First-principles data

| compound | symmetry | functional | density [g/cm³] | energy above competing phases [meV/atom] |
|---|---|---|---|---|
| MnReI2Cl4 | C2 | r²SCAN+U | 4.27 | 37 |